First-principles data

compound	system	method	remark	core-level Ga 2p binding-energy shift (relative to its element's mean in the defect-free film) [eV]
amorphous InGaZnO4 (cooled at 270 K/ps)	Ga atom (neighbours O at 1.82, 1.86, 1.89 and 1.93 Å; nearest metal Zn at 3.27 Å; 2.43 Å from the defect) at interstitial H (charge +1; as a hydroxyl; nearest metals Ga at 2.4 Å, In at 2.6 Å, In at 2.8 Å, Zn at 2.9 Å and Ga at 3.1 Å)	LAK ΔSCF on r2SCAN geometries	not checked against measurements; a learned potential made the glass; without the cell's charged background, about 0.2 eV higher per unit of positive charge	0.29